hybrid DFT (HSE06) gives cobalt substituting for gallium in alpha-GaN (charge +1, spin 5/2, about C3v symmetry, nucleus: Ga with 4 N at 1.94 to 1.99 Å, 3.2 Å from the atom with the most spin, mean of 3 alike) (remark: the isotropic part lacks core polarization) a smallest-magnitude principal value of the ⁶⁹Ga hyperfine tensor of 0.84 MHz, an intermediate-magnitude principal value of the ⁶⁹Ga hyperfine tensor of -3.29 MHz and a principal value of A(⁶⁹Ga) with the greatest magnitude of -3.92 MHz.

hybrid DFT (HSE06) gives C on O's site in β-Ga2O3 [C2/m] (charge -1, spin 1/2, on the O site with 3 Ga at a mean 1.87 Å, about Cs symmetry, nucleus: Ga with 1 C at 1.87 Å and 3 O at 1.87 to 1.91 Å, 1.87 Å from the atom with the most spin, mean of 2 alike) (remark: the isotropic part lacks core polarization) a smallest-magnitude principal value of the ⁶⁹Ga hyperfine tensor of -173 MHz, an intermediate-magnitude principal value of the ⁶⁹Ga hyperfine tensor of -192 MHz and a principal value of A(⁶⁹Ga) with the greatest magnitude of -197 MHz.

hybrid DFT (HSE06) predicts that Ga on As's site next to O on As's site in zinc-blende GaAs [F-43m] (charge 0, spin 1/2, about C1 symmetry, nucleus: Ga with 3 As at 2.44 to 2.49 Å and 1 Ga at 2.50 Å, 2.5 Å from the atom with the most spin) (remark: the isotropic part lacks core polarization) has a smallest-magnitude principal value of the ⁶⁹Ga hyperfine tensor of 406 MHz, an intermediate-magnitude principal value of the ⁶⁹Ga hyperfine tensor of 409 MHz and a principal value of A(⁶⁹Ga) with the greatest magnitude of 588 MHz.